Computed values

| formula | space group | case | method | remark | result | measured |
|---|---|---|---|---|---|---|
| ε-cobalt monosilicide (110) surface | - | top layer Si, then CoSi | r2SCAN | - | workfunction 5.06 eV | CoSi (P213): work function 4.87 eV (polycrystal) |
| ScY$_{3}$O$_{6}$ | Cmc2$_{1}$, No. 36 | $\mathrm{Mg_{Y}}$ defect, site 8b at 0.2 0.39 0.05 | HSE06 | - | (+/-) transition level above the valence band 1.00 eV; (+/-) transition level below the conduction band 4.39 eV | - |
| C14 Os$_{2}$Y (10$\bar{1}$0) surface | - | top layer Y$_{2}$Os, then 2 Os | r2SCAN | - | mean tensile surface stress (τ$_{11}$ + τ$_{22}$)/2 3.8 N/m | - |
| KH3Se2O8 | P21/c | self-trapped hole | r2SCAN | - | polaron stabilization energy 1.46 eV; level position above the VBM 3.35 eV; lattice distortion energy 1.89 eV | - |
| Y$_{4}$PS | C2/m, No. 12 | - | r²SCAN+rVV10 | - | cell volume per atom 26.7 Å3/atom | - |
| tellurite (tellurium(IV) oxide) | - | $\mathrm{Al_{Te}}$ defect, in the growth that favours it most | r²SCAN+rVV10 with HSE06 band edges | further charges may be stable | ΔH$_{f}$ (E$_{F}$ = E$_{VBM}$ + E$_{g}$/2) 1.88 eV | - |
| ZnPt(CN)$_{4}$ (zinc platinocyanide) | P4$_{2}$/mcm, No. 132 | (102) slab, top layer CN, then CN and ZnPt, from the bulk band edges | HSE06 | - | ionization potential (IP) 8.21 eV | - |
| Mg$_{2}$B$_{24}$C (110) surface | P$\bar{4}$n2, No. 118 | top layer a half layer of B, then Mg, from the bulk band edges | HSE06 | - | electron affinity χ 1.43 eV | - |
| Sr2ZnWO6 | I4/m | (100) surface, ending in O over O, from the bulk band edges | r2SCAN | - | electron affinity χ 3.11 eV | - |
| double perovskite YBa$_{2}$SbO$_{6}$ | - | $\mathrm{Si_{Sb}}$ defect, in the growth that favours it most | r²SCAN with HSE06 band edges | further charges may be stable | defect formation energy of the 0 charge state for E$_{F}$ at the valence band edge 3.04 eV; defect formation energy of the -1 charge state for E$_{F}$ at the valence band edge 4.45 eV | - |
| HfTl$_{2}$Se$_{3}$ | P2$_{1}$/m, No. 11 | $\mathrm{F_{Se}}$ defect, site 2e at 0.13 0.25 0.69, in the growth that favours it most | r²SCAN+rVV10 with HSE06 band edges | - | ΔH$_{f}$ (E$_{F}$ = E$_{VBM}$ + E$_{g}$/2) 0.45 eV | - |
| Mo$_{2}$Ba$_{5}$N$_{7}$ (111) surface | P$\bar{1}$, No. 2 | top layer Ba, then Ba, N, N, N, 2 Ba, BaN, N, N and Mo, from the bulk band edges | r2SCAN | The ionisation energy lies outside the usual range, so it may be wrong | ionization potential (IP) 1.26 eV | - |